Computed values

When Ba1 Rh3 Zn2 [P6/mmm] is calculated with r2SCAN meta-GGA, the hyperbolic spectral bandwidth Δ(ħω) is 0.00 eV and the absorptive part ε2 of the interband dielectric function averaged from 800 to 2500 nm is 50.
We ran r2SCAN meta-GGA on Ir1 Mg4 Rh1 Sn2 [P-6m2] and found that its hyperbolic spectral bandwidth Δ(ħω) is 0.26 eV and its absorptive part ε2 of the interband dielectric function averaged from 800 to 2500 nm is 16.
We ran r2SCAN meta-GGA on Au3 Pt1 [C2/m] and found that its hyperbolic spectral bandwidth Δ(ħω) is 0.00 eV and its absorptive part ε2 of the interband dielectric function averaged from 800 to 2500 nm is 22.
When Au2 Sr3 Zn4 [C2/m] is calculated with r2SCAN meta-GGA, the hyperbolic spectral bandwidth Δ(ħω) is 0.00 eV and the absorptive part ε2 of the interband dielectric function averaged from 800 to 2500 nm is 23.
We ran r2SCAN meta-GGA on Ba3 Ga3 Zn8 [C2/m] and found that its hyperbolic spectral bandwidth Δ(ħω) is 0.00 eV and its absorptive part ε2 of the interband dielectric function averaged from 800 to 2500 nm is 37.
When Ba1 Ga1 Ge1 Pt2 [P4/nmm] is calculated with r2SCAN meta-GGA, the hyperbolic spectral bandwidth Δ(ħω) is 0.00 eV and the absorptive part ε2 of the interband dielectric function averaged from 800 to 2500 nm is 33.
When Bi1 Ga2 Pt2 [I4/mmm] is calculated with r2SCAN meta-GGA, the hyperbolic spectral bandwidth Δ(ħω) is 0.00 eV and the absorptive part ε2 of the interband dielectric function averaged from 800 to 2500 nm is 41.
We ran r2SCAN meta-GGA on Ni2 Pt1 Sb1 [P4/mmm] and found that its hyperbolic spectral bandwidth Δ(ħω) is 0.00 eV and its absorptive part ε2 of the interband dielectric function averaged from 800 to 2500 nm is 30.
When Au3 Ga4 Pt1 Y2 [P-4m2] is calculated with r2SCAN meta-GGA, the hyperbolic spectral bandwidth Δ(ħω) is 0.00 eV and the absorptive part ε2 of the interband dielectric function averaged from 800 to 2500 nm is 31.
When Ca2NiZn3Ga4 [P-4m2] is calculated with r2SCAN meta-GGA, the hyperbolic spectral bandwidth Δ(ħω) is 0.00 eV and the absorptive part ε2 of the interband dielectric function averaged from 800 to 2500 nm is 31.
When Ca2 Ge4 Ni3 Zn1 [P-4m2] is calculated with r2SCAN meta-GGA, the hyperbolic spectral bandwidth Δ(ħω) is 0.00 eV and the absorptive part ε2 of the interband dielectric function averaged from 800 to 2500 nm is 31.
We ran r2SCAN meta-GGA on In1 La1 Rh2 [P4/mmm] and found that its hyperbolic spectral bandwidth Δ(ħω) is 0.00 eV and its absorptive part ε2 of the interband dielectric function averaged from 800 to 2500 nm is 38.
We ran r2SCAN meta-GGA on Au8 Cu1 Pt2 [C2/m] and found that its hyperbolic spectral bandwidth Δ(ħω) is 0.00 eV and its absorptive part ε2 of the interband dielectric function averaged from 800 to 2500 nm is 23.
When Ag1 Cu1 Ga2 Y2 [P3m1] is calculated with r2SCAN meta-GGA, the hyperbolic spectral bandwidth Δ(ħω) is 0.00 eV and the absorptive part ε2 of the interband dielectric function averaged from 800 to 2500 nm is 38.
When Sc2HfNb3N6 [C2/m] is calculated with r2SCAN meta-GGA, the hyperbolic spectral bandwidth Δ(ħω) is 0.59 eV and the absorptive part ε2 of the interband dielectric function averaged from 800 to 2500 nm is 32.
When Cu2 Pd2 Sb1 [R-3m] is calculated with r2SCAN meta-GGA, the hyperbolic spectral bandwidth Δ(ħω) is 0.00 eV and the absorptive part ε2 of the interband dielectric function averaged from 800 to 2500 nm is 19.
When B1 Co1 Ta4 [P4/mcc] is calculated with r2SCAN meta-GGA, the hyperbolic spectral bandwidth Δ(ħω) is 0.00 eV and the absorptive part ε2 of the interband dielectric function averaged from 800 to 2500 nm is 47.
When Ga2 Mg1 Pd1 Sr1 [Imm2] is calculated with r2SCAN meta-GGA, the hyperbolic spectral bandwidth Δ(ħω) is 0.00 eV and the absorptive part ε2 of the interband dielectric function averaged from 800 to 2500 nm is 31.
When Ca1 Cu2 Ga2 La1 [P-3m1] is calculated with r2SCAN meta-GGA, the hyperbolic spectral bandwidth Δ(ħω) is 0.00 eV and the absorptive part ε2 of the interband dielectric function averaged from 800 to 2500 nm is 31.
We ran r2SCAN meta-GGA on Zr4PdAg [Cmmm] and found that its hyperbolic spectral bandwidth Δ(ħω) is 0.00 eV and its absorptive part ε2 of the interband dielectric function averaged from 800 to 2500 nm is 38.
We ran r2SCAN+rVV10 on Au1 Se4 Sn1 [C2/m] and found that its hyperbolic spectral bandwidth Δ(ħω) is 0.64 eV and its absorptive part ε2 of the interband dielectric function averaged from 800 to 2500 nm is 18.
We ran r2SCAN meta-GGA on Ca2 Ge1 Ni4 P3 [P-4m2] and found that its hyperbolic spectral bandwidth Δ(ħω) is 0.00 eV and its absorptive part ε2 of the interband dielectric function averaged from 800 to 2500 nm is 26.
When Mg1 Pt1 Sr1 Zn2 [Imm2] is calculated with r2SCAN meta-GGA, the hyperbolic spectral bandwidth Δ(ħω) is 0.00 eV and the absorptive part ε2 of the interband dielectric function averaged from 800 to 2500 nm is 50.
When LaPt2Al3 [P6/mmm] is calculated with r2SCAN meta-GGA, the hyperbolic spectral bandwidth Δ(ħω) is 0.00 eV and the absorptive part ε2 of the interband dielectric function averaged from 800 to 2500 nm is 19.